Calculated properties

half-Heusler zirconium nickel tin (110) surface, t_film = 6.4 Å
functional: HSE06
work function: 3.96 eV

LiZr2Sb3 (space group P-4m2)
functional: LDA
density of states within about 0.4 eV of the Fermi energy: 0.527 states/eV per atom

Sb2S3 (antimony sulfide) (space group R-3m), isolated sheet, 2L
functional: PBE+D3(BJ)
E_vac − E_VBM: 5.59 eV

Al2NP (space group P3m1), neutral Al vacancy (4-fold site), 36-atom cell, from the pure elements
functional: PBE
ΔEf: 2.44 eV

Li2AgSn (space group F-43m)
functional: SCAN
density of states within about 0.4 eV of the Fermi energy: 0.255 states/eV per atom

AlAs2In2P (space group P3m1), Pb(In) defect (next to 1 As and 3 P), sublattice concentration 1/8
functional: LAK
remark: doubtful: the moment doesn't fit the electron count, so bands are partly filled on this k-mesh
net spin magnetization integrated over the cell: 0.778 μB
largest local spin magnetic moment μ_spin: 0.113 μB

RuTe2 (ruthenium ditelluride) (space group Pa-3), (001) facet, t_film = 9.6 Å
functional: PBEsol
electron affinity: 4.42 eV

SSe3Te2Ti3, isolated sheet
functional: PBE
density of states within about 0.4 eV of the Fermi energy: 0.405 states/eV per atom

Fe (space group Fd-3m)
functional: PBE
lattice parameter along the a axis: 6.636 Å
ρ_calc: 7.614 g/cm³
mean NN distance: 2.481 Å
shortest interatomic distance d_min: 2.346 Å
experiment: Fe (cubic): density = 7.86 g/cm³ (293 K)

TiVO4 (space group P-421m), (100) surface, 6.9 Å film
functional: PBE
largest local spin magnetic moment μ_spin: 1.515 μB

intermetallic Ni3Al4 (space group P-1), V(Al)⁰ defect (site 1 of 2), 35-atom host supercell, Al-rich regime
functional: LDA
remark: doubtful: it includes the strain energy of another functional's geometry
ΔEf: 2.90 eV

As4Ga5P (11-20) surface (space group R3m), t_film = 4.0 Å
functional: WC
electron affinity: 3.55 eV